compound & space group & case & method & EA [eV] & measured \\
\hline
K4AgCl5 & I4 & (110) surface, 13.5 Å film & sX-LDA & 1.56 & - \\
theta-alumina(001) slab & - & t_film = 10.9 Å & HSE06@PBE & 3.19 & Al2O3 (phase not stated): electron affinity = 1.92 eV \\
Rb2UO4 & I4/mmm & (100) surface, 4.3 Å film & r²SCAN & 1.86 & - \\
LiZrRhSn intermetallic & F-43m & (110) surface plane, t_film = 9.0 Å & r²SCAN & 3.08 & - \\